First-principles data

Task: estimate the PET-OMat-S (machine-learned potential) result for Ti3W (Immm).
Answer: arithmetic mean of the Voigt and Reuss shear moduli 37.71 GPa, Hill Young's modulus E_H 103.0 GPa, Poisson's ratio (Voigt–Reuss–Hill average) 0.366, longitudinal wave velocity of the polycrystalline aggregate 4.690 km s⁻¹, transverse wave speed c_T in a polycrystalline solid 2.155 km s⁻¹ and θ_D from elastic constants 282.6 K

Q: What does HSE06 give for K2NiF4-type Rb2ZnF4 (I4/mmm)?
A: The calculated bandgap is 6.66 eV.

Task: estimate the HSE06+D3(BJ) result for C3H3N7S3 (P-1).
Answer: formation energy from the elements 0.30 eV/atom

Q: What does r2SCAN give for ordered Mg0.5Zn1.5MnSSe2 (Cm) (on the lattice of MgZn3Cd2S2Se4)?
A: The effective mass of electrons is 0.15 m₀.

Q: What does r2SCAN+D3(BJ) give for NbVI6 (P-31m)?
A: The magnetic moment per atom is 0.25 Bohr magnetons per atom.

Q: What does vdW-DF-C09 give for Co2CrGaO6 (R3) (+0.8% biaxial strain in the (0001) plane)?
A: The highest spin magnetic moment among all atomic sites is 2.457 μB.

Q: What does LDA give for Ba5Mg (P4/mmm) (remark: doubtful: it includes the strain energy of another functional's geometry)?
A: The formation energy from the elements is 0.05 eV/atom.

Q: What does PBE give for Ca3Sc2Ni13 (R-3m)?
A: The cell volume per atom is 14.1 Å³/atom.

Q: What does PBEsol give for Ba2SO (Cc)?
A: The formation energy from the elements is -2.24 eV/atom.

Task: estimate the r2SCAN result for FePt2Ni6 (C2/m).
Answer: formation energy from the elements -0.09 eV/atom

Task: estimate the LDA result for LuAgTeSe (P2/m).
Answer: calculated bandgap 0.50 eV

Q: What does PBEsol give for Co5Pd3 (R3m)?
A: The electronic DOS in a window of about ±0.2 eV centered on the Fermi energy is 1.064 states/eV per atom, the degree of spin polarisation around E_F is -67.42 % and the highest spin magnetic moment among all atomic sites is 1.958 μB.